DFT results

| crystal | system | theory | remark | acid dissociation exponent at 25 °C |
|---|---|---|---|---|
| loss of H⁺ from the neutral complex [Cd(C2H6O7P2)(H2O)4] to give [Cd(C2H5O7P2)(H2O)4]⁻ in water | ligand, in any protonation state: 1-hydroxyethane-1,1-diphosphonate | PBE0-D3(BJ)/SMD//B3LYP-D4 with 12 explicit outer waters | the same calculation in ωB97M-V/SMD missed its lab check; the method's mean absolute error on like measurements is 2.2 log units | 4.9 |